DFT results

| formula | space group | method | result |
|---|---|---|---|
| cesium yttrium plutonium sulfide (Cs<sub>3</sub>Y<sub>3</sub>PuS<sub>8</sub>) | R-3m, #166 | r2SCAN+rVV10 shifted to the HSE06 gap | n<sub>o</sub>(589 nm) 2.41; refractive index at 589 nm for light polarized along c 2.12 |
| thallium aluminum telluride (TlAlTe<sub>2</sub>) | I4/mcm, #140 | r2SCAN+rVV10 shifted to the HSE06 gap | n<sub>o</sub>(589 nm) 3.79; refractive index at 589 nm for light polarized along c 3.71 |
| Al2TiI2Br6 | C2/m | r2SCAN+U+rVV10 shifted to the HSE06 gap | refractive index at 589 nm for light polarized along b 1.83; n (λ = 589 nm, E at 6° to a) 1.92; refractive index at 589 nm nearly normal to the ab plane 1.97 |
| EuSiN2 | I-42d | r2SCAN shifted to the HSE06 gap | n<sub>o</sub>(589 nm) 2.62; refractive index at 589 nm for light polarized along c 2.49 |
| thallium chromium chloride (Tl<sub>3</sub>Cr<sub>2</sub>Cl<sub>9</sub>) | P6<sub>3</sub>/mmc, #194 | r2SCAN+U+rVV10 shifted to the HSE06 gap | n<sub>o</sub>(589 nm) 2.10; refractive index at 589 nm for light polarized along c 2.13 |
| potassium bismuth tin sulfide (KBiSnS<sub>3</sub>) | P2<sub>1</sub>/m, #11 | r2SCAN shifted to the HSE06 gap+SOC | index of refraction along a at a wavelength of 589 nm 3.19; index of refraction at 589 nm for light polarized perpendicular to the ab-plane 3.32; refractive index at 589 nm for light polarized along b 3.45 |
| Pb2V3O9 | Cc | r2SCAN+U shifted to the HSE06 gap | refractive index at 589 nm nearly normal to the ab plane 2.26; n (λ = 589 nm, E at 3° to a) 2.27; refractive index at 589 nm for light polarized along b 2.31 |
| Cs<sub>2</sub>SnI<sub>4</sub>Br<sub>2</sub> | C2/m, #12 | r2SCAN+rVV10 shifted to the HSE06 gap | index of refraction for 589 nm light polarized perpendicular to the bc-plane 2.10; refractive index at 589 nm for light polarized along b 2.24; refractive index at 589 nm for light polarized along c 2.24 |
| Rb4PbBr6 | R-3c | r2SCAN+rVV10 shifted to the HSE06 gap | n<sub>o</sub>(589 nm) 1.84; refractive index at 589 nm for light polarized along c 1.85 |
| PbOs(PO4)2 | C2/m | r2SCAN shifted to the HSE06 gap | n (λ = 589 nm, E at 37° to a) 2.05; n (λ = 589 nm, E at 37° to b) 2.13; refractive index at 589 nm nearly normal to the ab plane 2.40 |
| silver gallium bromide (Ag<sub>5</sub>GaBr<sub>8</sub>) | I-4m2, #119 | r2SCAN+rVV10 shifted to the HSE06 gap | n<sub>o</sub>(589 nm) 1.98; refractive index at 589 nm for light polarized along c 2.00 |
| Cs3Dy2TmSe6 | C2/m | r2SCAN+rVV10 shifted to the HSE06 gap | index of refraction at 589 nm for light polarized perpendicular to the ab-plane 2.36; refractive index at 589 nm for light polarized along b 2.45; index of refraction along a at a wavelength of 589 nm 2.45 |
| rubidium thallium cadmium fluoride (Rb<sub>2</sub>Tl<sub>2</sub>CdF<sub>6</sub>) | C2/m, #12 | r2SCAN shifted to the HSE06 gap | refractive index at 589 nm for light polarized along b 1.66; n (λ = 589 nm, E at 53° to a) 1.66; refractive index at 589 nm at 37° to the c axis 1.68 |
| LaAsO<sub>3</sub> | R3m, #160 | r2SCAN shifted to the HSE06 gap | n<sub>o</sub>(589 nm) 1.85; refractive index at 589 nm for light polarized along c 1.80 |
| Sr7Mn4O12 | P21/c | r2SCAN+U shifted to the HSE06 gap | n (λ = 589 nm, E at 28° to a) 2.12; refractive index at 589 nm for light polarized along b 2.13; refractive index at 589 nm at 24° to the c axis 2.21 |
| Tm<sub>2</sub>H<sub>4</sub>Se | R-3m, #166 | r2SCAN shifted to the HSE06 gap | n<sub>o</sub>(589 nm) 3.14; refractive index at 589 nm for light polarized along c 2.75 |
| CsPrGeI<sub>6</sub> | P312, #149 | r2SCAN+rVV10 shifted to the HSE06 gap | n<sub>o</sub>(589 nm) 2.25; refractive index at 589 nm for light polarized along c 2.17 |
| strontium zinc oxide (SrZnO<sub>2</sub>) | P3<sub>1</sub>21, #152 | r2SCAN shifted to the HSE06 gap | n<sub>o</sub>(589 nm) 1.89; refractive index at 589 nm for light polarized along c 1.88 |
| C<sub>6</sub>H<sub>8</sub>BrNO | P2<sub>1</sub>/c, #14 | r2SCAN+rVV10 shifted to the HSE06 gap | index of refraction for 589 nm light polarized perpendicular to the bc-plane 1.63; refractive index at 589 nm for light polarized along b 1.83; refractive index at 589 nm for light polarized along c 1.86 |
| copper magnesium indium selenide (CuMg<sub>2</sub>InSe<sub>4</sub>) | Cm, #8 | r2SCAN+rVV10 shifted to the HSE06 gap | refractive index at 589 nm for light polarized along b 2.40; index of refraction for 589 nm light polarized perpendicular to the bc-plane 2.45; refractive index at 589 nm for light polarized along c 2.70 |
| FeV(PO4)2(OH)2 | P-1 | r2SCAN+U shifted to the HSE06 gap | n (λ = 589 nm, E at 13° to b) 2.16; refractive index at 589 nm at 25° to the c axis 2.28; n (λ = 589 nm, E at 30° to a) 2.53 |
| Ag<sub>2</sub>AsPS<sub>4</sub> | P1, #1 | r2SCAN+rVV10 shifted to the HSE06 gap | n (λ = 589 nm, E at 49° to a) 2.63; refractive index at 589 nm at 23° to the c axis 2.87; n (λ = 589 nm, E at 46° to a) 2.98 |
| chromium protactinium tantalum oxide (CrPaTaO<sub>6</sub>) | C2/c, #15 | r2SCAN+U shifted to the HSE06 gap | refractive index at 589 nm nearly normal to the ab plane 2.03; n (λ = 589 nm, E at 4° to a) 2.20; refractive index at 589 nm for light polarized along b 2.26 |
| calcium niobium nitride (Ca<sub>5</sub>NbN<sub>5</sub>) | Cm, #8 | r2SCAN shifted to the HSE06 gap | refractive index at 589 nm for light polarized along b 2.49; index of refraction for 589 nm light polarized perpendicular to the bc-plane 2.52; refractive index at 589 nm for light polarized along c 3.02 |